According to r²SCAN with spin–orbit coupling, orthorhombic TiNiSi [Pnma] (remark: The undoped crystal's own electrons and holes change the coefficient by 10 μV/K or more up to 10²¹ per cm³ at 300 K, up to 10²¹ at 600 K and up to 10²¹ at 900 K, and the second set's often at heavier doping and lower temperature too. Those values, of which some even have their sign reversed, hang on the overlap, and on giving electrons and holes the same relaxation time. HSE06 gives these bands no gap) has a σ_a/τ (undoped, 300 K) of 15 ×10¹⁸ per Ω m s, a σ_a/τ (undoped, 600 K) of 19 ×10¹⁸ per Ω m s, a σ_a/τ (undoped, 900 K) of 25 ×10¹⁸ per Ω m s, a ratio of b-axis electrical conductivity to relaxation time at 300 K without doping of 30 ×10¹⁸ per Ω m s, a ratio of b-axis electrical conductivity to relaxation time at 600 K without doping of 36 ×10¹⁸ per Ω m s and a ratio of b-axis electrical conductivity to relaxation time at 900 K without doping of 44 ×10¹⁸ per Ω m s. At the HSE06 with spin–orbit coupling level, free holes in TaLaO4 [I41/a] shows a maximum PF/τ at 300 K of 26 ×10¹⁰ W/(m K² s), a maximum PF/τ at 600 K of 31 ×10¹⁰ W/(m K² s) and a maximum PF/τ at 900 K of 31 ×10¹⁰ W/(m K² s). According to r²SCAN+rVV10, ordered Ba0.25Ca0.75Te [P63/mmc] (300 K) has a median mean free path of heat carriers of 21 nm, a v_median of heat-carrying phonons of 1.7 km s⁻¹ and a median lifetime of heat-carrying phonons of 15 ps. According to r²SCAN+rVV10, NiGeSe3 [C2/m] (600 K) has a median mean free path of heat carriers of 16 nm, a v_median of heat-carrying phonons of 2.4 km s⁻¹ and a median lifetime of heat-carrying phonons of 5.7 ps. At the r2SCAN meta-GGA level, CoPSe [Pbca] shows an average LO phonon energy of 49 meV. According to r²SCAN+U+rVV10, PtMn3O8 [R-3m] (600 K) has a κ_lat (a axis) of 36 W m⁻¹ K⁻¹, a lattice thermal conductivity along the b axis of 36 W m⁻¹ K⁻¹ and a lattice thermal conductivity along the c axis of 2.3 W m⁻¹ K⁻¹. At the r²SCAN+rVV10 level, AlAgBa2S4 [P21/c] shows an Ag-projected ⟨ω_ph⟩ of 77 cm⁻¹, a Ba-projected ⟨ω_ph⟩ of 85 cm⁻¹, an Al-projected ⟨ω_ph⟩ of 332 cm⁻¹ and a S-projected ⟨ω_ph⟩ of 217 cm⁻¹. According to r2SCAN meta-GGA, WCa2SrN4 [Pmn21] (300 K) has a lattice heat conductivity of 6.8 W m⁻¹ K⁻¹, a κ_L (isotopically pure) of 6.9 W m⁻¹ K⁻¹, a κ_lat (grain size 100 nm) of 4.2 W m⁻¹ K⁻¹, a lattice thermal diffusivity of 3.7 mm²/s, a C_V of 1.84 MJ/(m³ K) and a specific-heat-weighted anharmonic phonon linewidth in percent of frequency of 1.8. At the r2SCAN meta-GGA level, ordered Mg0.5Cd0.5O [Cm] (300 K) shows a wavenumber below which vibrational modes carry 50% of the heat current of 55 cm⁻¹ and a wavenumber below which vibrational modes carry 90% of the heat current of 214 cm⁻¹. According to r2SCAN meta-GGA, periclase (MgO) (600 K) has a size of cubic forces relative to harmonic forces in per cent for classical thermal motion of 17, a percent of heat-carrying phonon scattering due to four-phonon processes of 20 and a percentage contribution of tunneling to thermal conductivity of 1. At the r2SCAN meta-GGA level, Au2ZnF8 [P21/c] shows a root-mean-square displacement of zinc atoms along a at 298 K of 0.102 Å, a root mean square displacement (RMSD) of Zn along the crystallographic b axis at 298 K of 0.129 Å, an rms displacement of Zn along c at 298 K of 0.104 Å, a root-mean-square displacement of gold atoms along a at 298 K of 0.104 Å, a root mean square displacement (RMSD) of Au along the crystallographic b axis at 298 K of 0.113 Å and an rms displacement of Au along c at 298 K of 0.104 Å. At the PBEsol with spin–orbit coupling level, PtIn2 [Fm-3m] shows a phonon energy at 50% accumulation of the 77 K electrical resistivity of 9.6 meV. According to PBEsol with spin–orbit coupling, Sr3Al2Sn2 [Immm] has a highest phonon energy ħω_max of 48 meV. At the r2SCAN meta-GGA level, ZrHf2Ba3O9 [P-3m1] shows an average LO phonon energy of 68 meV. According to HSE06 with spin–orbit coupling, conduction electrons in Fe3Mg4Yb4H22 [P-43m] has a thermopower at 900 K for a doping level of 1e+18 cm⁻³ of -718 uV/K, a thermopower at 900 K for a doping level of 1e+19 cm⁻³ of -546 uV/K, a thermopower at 900 K for a doping level of 1e+20 cm⁻³ of -351 uV/K and a thermopower at 900 K for a doping level of 1e+21 cm⁻³ of -170 uV/K. At the r2SCAN meta-GGA level, ZnAg2F8 [P21/c] shows an electronic dielectric constant of 3.53, an ionic dielectric constant of 2.64, a refr. index of 1.88, a double refraction of 0.505, a sub-gap reflectivity R of 0.093 and an α_e of 16.1 Å³ per formula unit.